Q: What does DD-PBE0 on HSE06 geometries give for a pair made of W at the Hf position and a missing O atom in monoclinic HfO$_2$ [P2$_1$/c, #14] (charge +1, spin 1/2, on the O site with 4 Hf at a mean 2.20 Å, about C1 symmetry, nucleus: W with 6 O at 1.94 to 2.21 Å, part of the defect and with the most spin) (remark: transition-metal guests' couplings missed their lab check; the orbital term is left out, and may be large; the isotropic part lacks core polarization)?
A: The dipolar hyperfine constant T(¹⁸³W) (A∥ = A$_{iso}$ + 2T) is -32.0 MHz.